r2SCAN meta-GGA run on InGaZnO4 in a low-density amorphous state at 5.53 g/cm³, In atom (bonded to 6 O; 3.95 Å from the defect) at an O vacancy (charge +2; the missing O was bonded to 2 In, 1 Ga and 1 Zn; nearest metals Zn at 2.2 Å, In at 2.5 Å, In at 2.6 Å, Ga at 3.0 Å and Ga at 3.3 Å) (remark: such values missed their lab check, which had only other elements; a learned potential made the glass; includes a lasting rearrangement of the glass) finished: quadrupole coupling C_Q of ¹¹⁵In = -128 MHz, field-gradient asymmetry η = 0.74